rev-vdW-DF2 predicts that the Ni(111) surface reaction cyclo[CH2CH2CH2CHCHCH]* → 1,3-cyclohexadiene* + H* (chd: 1,3-cyclohexadiene) (remark: not checked against measurements) has a reaction energy E_rxn, non-interacting separate adsorbates of -0.10 eV.
transition-state theory on r2SCAN+rVV10 gives the reaction [C5H6O2]H* + Ta(NMe2)5 → [C5H6O2]Ta(NMe2)4* + HNMe2 (Ta(NMe2)5 = pentakis(dimethylamido)tantalum) at a full inhibitor layer of acetylacetone (enol) (bound by Hacac → C5H7O2* + ½ H2; 2.5 per nm²), less one molecule per cell, on bare ruthenium(0001) (1.57 nm² supercell, gas pressure 10 Pa) (remark: not checked against measurements; with estimated vibrations) a log10 of the first-order rate constant for desorption of the gaseous product in s⁻¹ at 250 °C of 8.2 and a base-10 logarithm of the reactive sticking coefficient, 250 °C of -4.0.
r2SCAN+rVV10 predicts that monoclinic Hf0.5Zr0.5O2 (P21/c) alloyed with Ce at 6.25% of the metal sites (epitaxially strained to the (001) plane of the polar phase at 0% biaxial strain, in its own lowest-energy orientation, single Hf15Zr15Ce2O64 SQS) has an effective coordination number of oxygen of 3.4 and a mean interatomic distance from O to its bonded neighbors of 2.141 angstrom.
PBEsol ΔSCF on r2SCAN+rVV10 geometries gives a surface O atom (bonded to H and Si, and to B of the adsorbate; 3.2 Å below the adsorbate-free surface's top heavy atom) beside intact adsorbed BF3 on α-cristobalite SiO2(101) with 2.4 OSiMe3 and 2.4 OH per nm² (coverage 0.61 per nm²) (remark: its lab check passed, but had no case like this; one of several forms of this termination) an O 1s core-level binding energy (CLBE, from the surface's pre-adsorption vacuum level, aligned to one measured peak) of 539.51 eV and a binding energy offset of the oxygen 1s photoemission peak from the substrate's own peak of 2.29 eV.